DFT results

| Compound | Space group | Case | Theory | Remark | Result | experiment |
|---|---|---|---|---|---|---|
| At3 K1 Rb2 | P-3m1 | - | DFT-PBEsol | - | formation enthalpy -1.44 eV/atom | - |
| cubic Mn7CdO12 | - | neutral oxygen vacancy (V_O), supercell of 40 atoms | DFT-r2SCAN | - | mean outward displacement of first-shell atoms from the defect site -0.035 Å; max. displacement of host atoms 0.201 Å | - |
| Zn2SiO4 (zinc orthosilicate) | I-42d | zirconium-on-zinc substitution (Zr_Zn), sublattice concentration 1/8 | SOGGA | - | calculated width of the largest electronic gap close to E_F 1.586 eV; calculated energy separation between the highest filled and lowest empty states 1.586 eV | undoped Zn2SiO4 (willemite, R-3): band gap = 5.4 eV |
| Ti1 V3 | Cmcm | (001) surface plane, 4.2 Å thick film | HSEsol | - | calculated E_g 0.00 eV | - |
| Ag1 As1 In2 Se2 | I-4m2 | - | DFT-PBEsol | without LO-TO splitting | highest Γ-point phonon frequency 216 cm⁻¹ | - |
| Cd2Zn4SeTe5 | P1 | neutral Te vacancy (site 5 of 5), 24-atom cell | DFT-HSE06 | - | calculated width of the largest electronic gap close to E_F 1.734 eV; calculated energy separation between the highest filled and lowest empty states 1.734 eV | - |
| Bi1 Sb3 Se4 Te2 | Cm | - | r²SCAN+D3(BJ) | - | calculated width of the largest electronic gap close to E_F 0.628 eV; calculated energy separation between the highest filled and lowest empty states 0.628 eV | - |
| Ag5 Ca1 F8 | I-4 | copper-on-silver substitution (Cu_Ag) (4-fold site), sublattice concentration 1/10 | WC | doubtful: it includes the strain energy of another functional's geometry | substitutional energy -0.68 eV | - |
| Mg2YBiO6 | R3 | Sn substituting for Bi, 1 in 4 | DFT-r2SCAN | - | unit-cell edge length a 5.391 Å; length of lattice vector c 14.43 Å; avg. dopant–NN distance (6 neighbors) 2.089 Å; relative change in mean atomic volume -0.667 % | - |
| La1 O6 Pt1 Sb1 | P312 | (11-20) surface plane, 10.5 Å thick film | DFT-PBEsol | - | surface energy 1.49 J m-2 | - |
| Ga1 La2 Pt1 | P21/m | (010) surface plane, 10.8 Å thick film | SG4 | - | average DOS within approximately ±0.2 eV of the Fermi level 0.987 states/eV per atom | - |
| Al1 As4 Ga1 Si1 Zn1 | I-4 | - | rVV10 | - | formation enthalpy -0.29 eV/atom | - |